Computed values

* Mo2SSe3 [P3m1], +2% biaxial strain in the (0001) plane: DFT (LDA) mean electron effective mass 0.65 electron masses
* ordered Si₀.₆₂₅Ge₀.₃₇₅ [P4̄3m]: DFT-PBEsol mean electron effective mass 0.31 electron masses
* InB3O6 [C2]: DFT-PBEsol mean electron effective mass 0.60 electron masses
* NaLa2FeO6 [R-3]: LAK mean electron effective mass 1.96 electron masses
* dipotassium monoxide (K₂O) [Fm3̄m]: DFT-PBEsol mean electron effective mass 0.39 electron masses
* ordered GaP₀.₈₇₅Sb₀.₁₂₅ [Cm], ε_[010] = +1.5%, uniaxial: GLLB-SC mean electron effective mass 0.17 electron masses
* InGa2AlO6 [Cm]: DFT-PBE mean electron effective mass 0.26 electron masses
* BaSrHf2O6 [Amm2]: DFT-PBEsol mean electron effective mass 0.58 electron masses
* barium zirconium trisulfide (BaZrS₃) [P6₃/mmc]: rSCAN (remark: doubtful: the gap is so narrow that the bands may be inverted) mean electron effective mass 0.17 electron masses
* Hf₃ZrS₆Se₂ [Pm], (001)-plane biaxial strain: +4.5%: DFT (LDA) mean electron effective mass 0.55 electron masses
* BaSrZr₂O₆ [Amm2]: DFT (LDA) (remark: doubtful: the result may have an error that comes from the set-up or the analysis) mean electron effective mass 0.50 electron masses
* K₆NbAsSe₈ [R3]: DFT (r2SCAN) mean electron effective mass 0.68 electron masses
* Zn₂SiMoO₇ [Cm]: DFT-PBEsol mean electron effective mass 4.29 electron masses
* SnSiO4 [F-43m]: PW91 mean electron effective mass 0.51 electron masses
* α-trisilicon tetranitride, (0001)-plane biaxial strain: +0.5%: DFT-PBEsol mean electron effective mass 0.69 electron masses [expt.: Si3N4 (amorphous): electron mass 0.5 m_e (film, approximate value)]
* tin(IV) oxide (SnO₂) [C2/c]: DFT-PBEsol mean electron effective mass 0.28 electron masses [expt.: SnO2 (P42/mnm): electron mass 0.3 m_e (density-of-states)]
* β-disodium disulfide, (112̄0)-plane biaxial strain: -1.5%: PBE+D3 mean electron effective mass 0.53 electron masses
* Li2TiWO6 [R3]: DFT-PBE (remark: doubtful) mean electron effective mass 1.44 electron masses
* calcium dichloride (CaCl₂), 2D slab, in-plane uniaxial ε = -3%, ⊥ shortest lattice translation: DFT-PBEsol mean electron effective mass 0.89 electron masses
* Sn₂GeSiO₈ [Pmmm], ε_[100] = -0.8%, uniaxial: DFT-PBE mean electron effective mass 0.20 electron masses
* YScTa₂O₈ [P2], +1.6% biaxial strain in (001), no Poisson relaxation: GLLB-SC (remark: doubtful) mean electron effective mass 2.68 electron masses
* KCr3O8 [C2/m], +1% uniaxial strain along [001]: DFT-PBEsol (remark: doubtful: the gap is so narrow that the bands may be inverted) mean electron effective mass 1.05 electron masses
* AgAsS₂ [R3̄m]: DFT-PBE (remark: doubtful: the gap is so narrow that the bands may be inverted) mean electron effective mass 0.23 electron masses
* BeCd₂Se₂Te [P3m1]: DFT-PBE mean electron effective mass 0.10 electron masses